With r2SCAN-D4//ωB97X-D3(BJ), we obtain for the gas-phase dissociative electron attachment e⁻ + Ga(NMe2)3 → Ga(NMe2)2 + NMe2⁻ (remark: not checked against measurements) a thermochemical reaction threshold ΔE(0 K) of 2.44 eV.
Calculations on the gas-phase dissociative ionization e⁻ + RhCp(CO)(PF3) → RhCp(CO)⁺ + PF3 + 2 e⁻ with B2GP-PLYP-D3(BJ)//ωB97X-D3(BJ) (remark: not checked against measurements) yield a thermochemical reaction threshold ΔE(0 K) of 9.53 eV.
Calculations on a Zn atom (bonded to 4 O; 2.59 Å from the defect) at an O vacancy holding two H (charge 0; as two H on metals; the missing O was bonded to 4 In; nearest metals In at 2.1 Å, In at 2.2 Å, In at 2.2 Å, In at 2.3 Å and Zn at 3.5 Å) in a-In-Zn-O (cation ratio In:Zn = 1:1) with HSE06 on r2SCAN geometries (remark: such values missed their lab check; a learned potential made the glass) yield a nuclear quadrupole coupling constant C_Q of ⁶⁷Zn of 23.5 MHz.
Calculations on a short-circuited Mo(110)/Hf0.5Zr0.5O2(001)/Mo(110) capacitor with a polar Pca2_1 film (8 cation planes thick, ordered alloy, bcc Mo strained to fit the film, abrupt single-domain model, polarization counted from cubic fluorite, with 1/2 O removed and 1/2 F added for each outermost cation at its top interface, polarized toward the top interface, planes counted from the interface that the polarization points away from) with r2SCAN+rVV10 (remark: not checked against measurements) yield a mean Bader charge per cation in cation plane 7 of 2.66 e and a mean Bader charge per cation in cation plane 8 of 2.20 e.
With r2SCAN on r2SCAN+rVV10 geometries, we obtain for the adsorbed product of the step O-H* + SiH2(NEt2)2 → O-SiH2(NEt2)* + HNEt2 on hydroxylated α-Al2O3(0001) surface with 15.3 bridging OH groups per nm² (coverage 0.73 per nm²) (remark: the product may have lower forms) a vacuum level (VL) shift due to the adsorbate, referenced to the adsorbate-free surface of 0.08 eV.
Calculations on the S_{O}-S_{O} complex in wurtzite ZnO in P6_3mc (charge +2, atom: O with 4 Zn at 1.86 to 2.03 Å, 3.3 Å from the defect) with PBEsol ΔSCF on r2SCAN geometries (remark: such values missed their lab check) yield an O 1s BE shift vs. pristine crystal of 0.89 eV.
Calculations on a Mo atom (in ClMoO2; bonded to 2 O and Cl, and to Ge of the surface) of reacted MoO2Cl2 (split into ClMoO2 (on Ge and Si) and Cl (on Si)) on clean Si0.5Ge0.5(100)-p(2×2) with buckled dimers (coverage 0.82 per nm²) with PBEsol ΔSCF on r2SCAN+rVV10 geometries (remark: its lab check passed, but had no case like this; one random arrangement of the alloy; its calibration, in a metal, may not carry over; other products may be lower; less sure, as electrons probably drifted into a level that the hole pulls down; less sure for a transition metal in a compound) yield a Mo 3d5/2 binding energy (referenced to the vacuum level of the adsorbate-free surface, calibrated to one measured line) of 234.75 eV.
With r²SCAN, we obtain for an O atom (bonded to 2 Ga and 1 Zn; 3.74 Å from the defect) at interstitial H (charge -1; as H on metal; nearest metals In at 1.9 Å, In at 2.0 Å, In at 2.7 Å, Zn at 2.9 Å and In at 3.2 Å) in amorphous 3:1:1 indium-gallium-zinc oxide (remark: not checked against measurements; a learned potential made the glass; usually not the lowest form at this charge; includes a lasting rearrangement of the glass; without the cell's charged background, about 0.2 eV higher per unit of positive charge; with the core hole its sign may differ) an O 1s binding energy shift in the initial-state approximation, relative to the O mean in the pristine film of -0.07 eV and a change in the atom's initial-state O 1s binding energy on introducing the defect of -0.36 eV.
With HSE06 on r2SCAN geometries, we obtain for an O atom (of a hydroxyl; neighbours Zn at 2.00 Å (which has 3 O), Zn at 2.02 Å (5 O), In at 2.16 Å (6 O); H at 1.010 Å; 1.01 Å from the defect) at interstitial H (charge -1; as a hydroxyl; nearest metals Zn at 2.3 Å, Zn at 2.4 Å, In at 2.7 Å, Zn at 2.7 Å and Zn at 2.8 Å) in amorphous In-Zn oxide (In:Zn = 1:3) (remark: such values missed their lab check; a learned potential made the glass; it may ionize in a larger cell; metals trap two of the electrons, and in HSE06 such forms are almost never as stable as charge +1) an oxygen-17 quadrupolar coupling C_Q of -3.79 MHz and a quadrupole asymmetry parameter η of 0.61.
Calculations on O interstitial defect in a low-density amorphous InGaZnO4 network (5.24 g cm⁻³) (at a site where it rests at charge 0 as a peroxide ion, with O bonded to In at 2.18 Å, In at 2.21 Å, and O bonded to Ga at 1.96 Å, In at 2.22 Å) with HSE (remark: a learned potential made the glass; not checked against measurements, and a related check on crystals missed; one site in one model) yield a trap level Et − Ev (0/2-) of 1.21 eV.
With ωB97M-V//ωB97X-D3(BJ), we obtain for gaseous HfCpCl2 a spin multiplicity of the ground state of 2.
Calculations on perovskite-type SrTiO3 co-doped on the Ti sublattice with 1 Sc and 1 Ta per 8 formula units (lowest arrangement found, stress-free, space group P1, pseudocubic axes a ≤ b ≤ c, single domain at 0 K and fixed strain) with GGA-PBEsol (remark: the same calculation in r2SCAN+rVV10 missed its lab check; functionals give different space groups; seems to include a switch that may be irreversible; the cell is polar, so this may be a frozen ferroelectric's response; omits the quantum motion that keeps real SrTiO3 non-polar) yield a relative permittivity εr in the a direction from the D–E chord between ±1 MV/cm of 179, a change in a-axis polarization from 0 to 1 MV/cm for the field polarity with the smaller response of 9.99 μC/cm2, a stored energy density at 1 MV/cm along a (stiffer field polarity) of 4.18 J/cm³, an a-axis polarisation induced by a field of 1 MV/cm in the more polarisable sense of 21.60 μC/cm2 and a stored energy density ∫E dP from 0 to 1 MV/cm along a, in the softer sense of 3.99 J/cm³.
With HISS, we obtain for a single N-for-O substitution in an amorphous oxide with cation composition In:Ga:Zn = 1:1:2 (at an O site originally bonded to Zn at 1.96 Å, Zn at 1.97 Å, Zn at 2.12 Å, In at 2.17 Å) (remark: a learned potential made the glass; not checked against measurements, and a related check on crystals missed; one site in one model) a trap depth Ec − Et (+/-) of 1.70 eV and a trap level Et − Ev (+/-) of 1.62 eV.
With r2SCAN+rVV10, we obtain for one Ne atom in non-crystalline SiCN hydrogenated to 21 at.% H (cell formula Si46N32C26H28) (at one cell's bottleneck, in a ring of 6 Si, 3 C and 3 N atoms, centred 1.47 Å from the nearest atom of the undisturbed glass, closest contact Ne to H 1.87 Å) (remark: not checked against measurements; the glass is a bond-switching model) an activation energy for permeation, from the gas phase to the top of the easiest path through the glass of 1.93 eV, a diffusion barrier (highest point on the lowest-barrier path through the glass, relative to the lowest-energy site) of 2.04 eV and a zero-point energy correction to the permeation barrier of 0.04 eV.
With r2SCAN+rVV10, we obtain for Pca2₁ HfO2 with 37.5% Ce on the cation sites (stress-free, one quasi-random Hf20Ce12O64 cell, uniform polarization reversal with oxygen crossing the cation planes, through Pbcm) (remark: this method missed its lab check; the polar phase is strongly distorted; real films switch at far lower fields) an intrinsic coercive field from the maximum slope of the switching path, forward of 12.6 MV/cm and a backward intrinsic coercive field (maximum-slope estimate from the switching path) of 13.2 MV/cm.
With DFT-LDA, we obtain for tetragonal Hf0.5Zr0.5O2 (P42/nmc) whose cation sites are 12.5% Al and 6.25% Si and whose O sites are 3.12% vacant for charge compensation (stress-free, one quasi-random Hf13Zr13Al4Si2O62 cell) (remark: not checked against measurements; the tetragonal cell is distorted, and is tetragonal only on average) a theoretical E_gap (counting any defect levels) of 3.97 eV.
With RPBE, we obtain for the coincidence interface of Mo(001) with TiN(001) (matched at 8:9 surface cells, rotated by 45°, TiN strained by -0.7% and -0.7%) (remark: the same calculation in r2SCAN missed its lab check; an idealized interface; a lower structure may exist) a W_adh of 1.66 J/m2 and a work of separation, with each side retaining its own interfacial atoms of 1.75 J/m2.
With GGA-PBEsol, we obtain for wurtzite AlN with La on 33.3% of the cation sites ((0001) film at +2% biaxial strain, one quasi-random Al32La16N48 cell, single domain) (remark: not checked against measurements) an e33 of 1.51 C/m2, an e31 of -0.78 C/m2, an e15 of -0.66 C/m2 and an e31,f of -1.46 C/m2.
Calculations on a C atom (in C4H12NO3Si; bonded to 3 H and Si; one of 2 alike) of the adsorbed product of the step O-SiMe2(NMe2)* + O3 → O-SiMe2(NMeCH2-OOOH)* (earlier: SiMe2(NMe2)2 binds at O-H and loses NMe2 as HNMe2) on α-cristobalite SiO2(101) surface with 4.9 single silanol groups per nm² (coverage 0.61 per nm²) with PBEsol ΔSCF on r2SCAN+rVV10 geometries (remark: its lab check passed, but had no case like this; the product may have lower forms) yield a C 1s binding energy (referenced to the vacuum level of the adsorbate-free surface, calibrated to one measured line) of 289.82 eV.
With PBE0-D3(BJ)//ωB97X-D3(BJ), we obtain for the gas-phase ion-pair formation e⁻ + InMe3(CO) → InMe2(CO)⁺ + CH3⁻ + e⁻ (remark: not checked against measurements) a thermochemical reaction threshold ΔE(0 K) of 8.28 eV.
With optB88-vdW//rev-vdW-DF2, we obtain for CH3O* on Pt(111) (remark: the same calculation in rev-vdW-DF2 missed its lab check) a formation energy w.r.t. CH4(g) + H2O(g) + H2(g) of 1.52 eV.
With r2SCAN+rVV10, we obtain for Pca2₁ ZrO2 with 6.25% Ge on the cation sites ((001) film at -3% biaxial strain, one quasi-random Zr30Ge2O64 cell, uniform polarization reversal through the tetragonal structure) (remark: this method missed its lab check; real films switch at far lower fields) an intrinsic coercive field from the maximum slope of the switching path, forward of 9.2 MV/cm and a backward intrinsic coercive field (maximum-slope estimate from the switching path) of 9.6 MV/cm.
With r²SCAN, we obtain for an O atom (of a hydroxyl; neighbours Zn at 2.16 Å (which has 4 O), In at 2.31 Å (6 O), In at 2.34 Å (6 O); H at 0.980 Å; 0.98 Å from the defect) at interstitial H (charge -1; as a hydroxyl; nearest metals Zn at 2.5 Å, In at 2.6 Å, In at 2.6 Å, In at 3.0 Å and In at 3.3 Å) in amorphous In-Ga-Zn oxide (In:Ga:Zn = 10:1:1) (remark: such values missed their lab check; a learned potential made the glass; it may ionize in a larger cell; metals trap two of the electrons, and in HSE06 such forms are almost never as stable as charge +1) an oxygen-17 quadrupolar coupling C_Q of -5.60 MHz and a quadrupole asymmetry parameter η of 0.82.
With HSE, we obtain for a Hf atom (bonded to 7 O at 1.98 to 2.41 Å; 1.7 Å into the amorphous HfO2 from the SiO2/HfO2 interface nearest the channel's upper face) in a stack of HfO2/SiO2 on Si(001) (model 2) (remark: one small model of the interface) a net charge on Hf from ground-state IAO population analysis of 1.58 e.
With r2SCAN+rVV10, we obtain for a gain peak (mostly the symmetric Ge-H stretch of GeH3 bonded to Ge) in the infrared difference spectrum (after less before, reacting groups only, field normal to the surface, 20 cm-1 line width) of the step Ge2H6(g) → GeH3* + GeH3* (at neighbouring atoms of two dimers in one row (bare Ge and bare Ge)) on Si(001)-(2×1) slab with the remaining surface sites passivated by hydrogen (2.4 nm² cell) (remark: the product may have lower forms) a harmonic frequency of 2121 cm^-1.
Calculations on Fe on Al's site at the coherent twin boundary on (111) in Al3Sc in Pm-3m with r²SCAN yield a distance between iron and its closest atom, for Fe on the site nearest the fault plane of 2.731 angstrom, a Bader charge of Fe far from the fault of -0.71 e, a dNN(Fe) far from the fault of 2.798 angstrom and a V_rel (far from the fault) of -2.9 Å^3.
With LAK, we obtain for Al2NiSc in Cmcm (remark: not checked against measurements) a (ρ₀λ)_a, constant mean free path of 11.7 ×10⁻¹⁶ Ω m², a ρ₀λ product along b (constant mean free path approximation) of 16.2 ×10⁻¹⁶ Ω m², a resistivity–mean free path product for transport along c, constant-λ approximation of 24.1 ×10⁻¹⁶ Ω m² and a directionally averaged resistivity–mean free path product, constant-λ approximation of 15.9 ×10⁻¹⁶ Ω m².
With r2SCAN with semicore states, we obtain for a Ga atom (bonded to 4 O at 1.81 to 1.85 Å) in amorphous Ga2O3 (defect-free, quenched sample 2) (remark: such values missed their lab check; a learned potential made the glass) a C_Q (e²qQ/h) of ⁷¹Ga of 19.8 MHz.
Calculations on gaseous AlBr (name: aluminium monobromide) with ωB97M-V//ωB97X-D3(BJ) yield a vertical IP of 9.16 eV and an IE_ad of 9.09 eV.
Calculations on the reaction TaCp(CO)* → Ta(CO)* + (Cp)* on N-terminated ε-TaN(10-11) with harmonic transition-state theory on rev-vdW-DF2 (remark: this method missed its lab check on barriers; no saddle, and the path may rise further) yield a base-10 logarithm of the forward reaction rate constant in s⁻¹ at 200 °C of -2.9, a base-10 logarithm of the forward reaction rate constant in s⁻¹ at 300 °C of -0.2, a base-10 logarithm of the forward reaction rate constant in s⁻¹ at 400 °C of 1.6 and a log10 of the reverse rate constant in s⁻¹ at 300 °C, per site at unit coverages of 11.2.
With ωB97M-V//ωB97X-D3(BJ), we obtain for gaseous SiF⁻ (triplet, anion of: fluorosilylidyne radical) (remark: the singlet is spin-contaminated, so the true gap is probably about twice this) a S–T gap E_singlet − E_triplet (without ZPVE) of 0.25 eV.
With rev-vdW-DF2, we obtain for the reaction Ru(C6H6)(chd)* → Ru(cyclo[CCHCHCHCHCH])(chd)* + H* on Ru(0001) precovered with 3.8 NH per nm² (1.59 nm² cell, chd: 1,3-cyclohexadiene) (remark: this method missed its lab check on clean surfaces' barriers) a forward barrier Ea,fwd, referenced to the adsorbed reactant of 0.78 eV and a ΔETS relative to the clean surface (gas-phase reference for both) of 0.71 eV.